We ran r²SCAN ΔSCF on an O atom (neighbours Ga at 1.82 Å (which has 4 O), In at 2.10 Å (5 O), In at 2.25 Å (6 O); 2.72 Å from the defect) at interstitial H (charge -1; as H on metal; nearest metals In at 1.8 Å, In at 1.9 Å, In at 2.6 Å, Zn at 3.2 Å and In at 3.6 Å) in a-InGaZnO₄ (cooling rate 270 K/ps) (remark: not checked against measurements; a learned potential made the glass; usually not the lowest form at this charge; without the cell's charged background, about 0.2 eV higher per unit of positive charge) and found that its O 1s binding energy relative to the average for oxygen in the defect-free film is -0.02 eV.